Simulation summary

We ran PBE on EuGe2Ni2 [I4/mmm] (-1.5% uniaxial strain along [110]) and found that its largest atomic spin magnetic moment is 6.450 Bohr magnetons, its energy difference ΔE with respect to the unstrained lattice is 1.170 meV atom⁻¹ and its uniaxial stress (+ tensile, − compressive) is -1.371 GPa. We ran PBE+U on KNi2F6 [C2/c] and found that its largest atomic spin magnetic moment is 2.310 Bohr magnetons.